compound	case	functional	remark	EA [eV]
BrMoTe4	sheet, uniaxial strain εyy = +1%, y in-plane and ⊥ shortest lattice vector	HSE06@PBE	-	3.76
GeSSe	sheet	GGA-PBEsol	doubtful	5.55
MoS3Se3W2	sheet	vdW-DF	doubtful	4.04
titanium trifluoride (TiF3)	sheet	HSE	doubtful: this k-mesh is coarse for a metal	3.89
hafnium tin sulfide HfSn3S8	sheet	GGA-PBE	-	5.90
silver bismuth chloride AgBiCl4	sheet	HSEsol	-	4.39
BiS6Sb2Sc	sheet	HSE	doubtful	4.88
gold(I) chloride (AuCl)	sheet	PBE0@PBE	-	2.75
InSSbTe2	sheet, lattice fixed to that of BiSbSTe2	HSEsol	doubtful	5.36
Cd3Cl18Pb2Si	sheet	PBEsol+D3(BJ)	-	6.20
MoSTe	sheet, -1% uniaxial strain along the shortest lattice vector	HSE06@PBE	doubtful	4.47
GeBiSbS4	sheet	GGA-PBE	doubtful	4.97
molybdenum diselenide (MoSe2)	sheet, under an in-plane biaxial strain of +1%	revPBE	-	4.12
GeSe	sheet, +1.5% uniaxial strain along a shortest lattice vector	HSE06@PBE	-	3.26
ordered In0.5Ga0.5S	sheet, lattice fixed to that of InGaSe2	HSE06@PBE	doubtful	4.55
SbSc5Se9	sheet	LAK	doubtful	4.43